| Crystal | Case | Method | Remark | Relative energy ΔE with respect to the lowest-energy configuration of site symmetry 3m [eV] | Mean Te nearest-neighbour bond length [Å] | Displacement of the Te atom from its ideal lattice site [Å] |
|---|---|---|---|---|---|---|
| diamond (space group Fd-3m) doped with 1.56 at.% substitutional tellurium on carbon sites (2.8×10²¹ atoms/cm³) | periodic array of neutral dopants, at the undoped r2SCAN lattice, third-lowest competing form, site symmetry -43m | r2SCAN | not checked against measurements | 0.28 | 1.896 | 0.00 |